Computed values

crystal & space group & system & method & remark & result \\
\hline
SnN2 & Pa-3 & (001) surface, 5.1 Å film & HSE12s & - & calculated minimum direct band gap 1.733 eV \\
orthorhombic Ca2MgAsSb & Cmc2_1 & - & PET-OMat-S (machine-learned potential) & - & formation energy from the elements -0.97 eV/atom \\
orthorhombic TaW2B4 (tantalum tungsten boride) & Immm & - & DFT-r2SCAN & - & D(E) averaged from about 0.4 eV below to about 0.4 eV above EF 0.306 states/eV per atom \\
chalcopyrite copper indium sulfide & I-42d & Zr substituting for Cu, on 1 of 8 sublattice sites & GAM & doubtful: it includes the strain energy of another functional's geometry & substitution energy E_sub 1.26 eV \\
BaLa2SnO6 & P21/c & (001) surface, 4.4 Å film & DFT-PBEsol & - & ionization potential (IP) 3.49 eV \\
MnCr2GeSe6 & R3 & - & DFT-r2SCAN & - & D(E) averaged from about 0.4 eV below to about 0.4 eV above EF 0.345 states/eV per atom; spin polarization near EF 39.07 %; maximum local spin moment 4.020 Bohr magnetons \\
tetragonal Y3PSb2 & I4/mmm & (100) surface plane, film thickness 8.4 Å & WC & doubtful: it includes the strain energy of another functional's geometry & specific surface energy 1.20 J/m² \\
tetragonal CaTiIr2Ge (calcium titanium iridium germanide) & I-4m2 & (100) surface plane, film thickness 8.1 Å & r²SCAN+D3(BJ)+SOC & - & calculated electronic band gap 0.00 eV \\
trigonal TlNiGaF6 (thallium nickel gallium fluoride) & P312 & neutral F vacancy, supercell of 27 atoms & r²SCAN+rVV10 & - & net spin magnetization integrated over the cell 5 Bohr magnetons; maximum local spin moment 1.755 Bohr magnetons \\
rhombohedral RbLi2BiCl6 (rubidium lithium bismuth chloride) & R-3 & (11-20) surface plane, film thickness 6.6 Å & HISS & doubtful: the cells may differ in a second way, such as a distortion that only some of them made, so their differences needn't come from the stated change & calculated electronic band gap 5.10 eV \\
monoclinic CdHgTe2 (cadmium mercury telluride) & Pm & In substituting for Hg (site 1 of 3), on 1 of 6 sublattice sites & BEEF-vdW & doubtful & substitution energy E_sub -0.30 eV \\
Sc2PtPd intermetallic & - & thin film exposing the (110) face, approximately 9 Å thick, with Ni on the outermost Pd sites & DFT (LDA) & - & work function Φ 3.77 eV \\